AlMgNbRu (110) [F4̄3m, #216] (8.8 Å thick) was studied in DFT-PBEsol, where its surface energy σ equals 2.0 J/m². TaNbIn [I4mm] was studied in r2SCAN+rVV10+SOC, where its DOS within ~0.2 eV of EF equals 0.699 states/eV per atom and its mean Fermi speed equals 3.865 10⁵ m/s. Within DFT-HSE06, a (101̄0) slab of PdF₃ (palladium trifluoride) [P321, #150] (6.3 Å thick) (remark: doubtful: it includes the strain energy of another functional's geometry) is found to have a surface energy σ of 0.2 J/m². Within DFT-r2SCAN, Cu substituting for Ti in L12 TiPd3 [Pm-3m] (1 in 8) is found to have an a-axis lattice constant of 3.892 angstrom, an average of the 12 shortest interatomic distances from the doping site of 2.765 angstrom and a change in cell volume per atom of -0.450 %. AlAuNiZr [P3̄m1, #164] was studied in DFT-r2SCAN, where its ΔEf equals -0.6 eV per atom. Within HSE12, BiN₂STi₄ (112̄0) [P6̄m2, #187] (8.0 Å thick) is found to have a DOS within ~0.2 eV of EF of 0.330 states/eV per atom. Within HISS, Ga₂HfTi₂ (100) [P4/mbm, #127] (10.8 Å thick) is found to have a theoretical VBM–CBM gap of 0.0 eV. A neutral Al-on-In antisite defect (site 2 of 2) in Al₂InN₃ [R3, #146] (supercell size: 24 atoms, reference: pure elements) was studied in DFT-PBEsol, where its energy of formation equals -3.2 eV.